First-principles data

1. VTa2Ba3O9 (P-3m1), (01-12) facet, half a plane of O termination above BaTaO: r2SCAN+U specific surface energy 1.1 J/m2